Calculated properties

Formula & System & Method & Remark & ΔE$_{ads}$ (negative means binding) [eV] \\
\hline
HfCp2Me2 adsorbed on amorphous SiO2 with 4.1 F per nm² & coverage 0.69 per nm², intact & HSE06-D3//r2SCAN+rVV10 & not checked against measurements; one small patch, and a learned potential made the glass; the surface is metastable, as it has a lower form & -0.83 \\